First-principles data

Bi₂Ti₂CsH (space group P4/mmm) (ion: H, by: vacancy) was studied in the learned potential PET-MAD (on structures that it relaxed and DFT didn't), where its vacancy-mediated H migration barrier (MLIP) equals 1.85 eV.